Computed values

| Formula | Symmetry | Case | Theory | Result |
|---|---|---|---|---|
| PtHfS4 | P2/m | +2% biaxial strain in the (100) plane | PBE+D3(BJ) | longest S–neighbour distance in the first coordination sphere 2.557 Å; strain component in the direction normal to (100) -1.797 % |
| SnGe3S2Se2 | Imm2 | at 0.5 GPa | DFT-PBE | longest S–neighbour distance in the first coordination sphere 2.468 Å; volumetric change -2.780 % |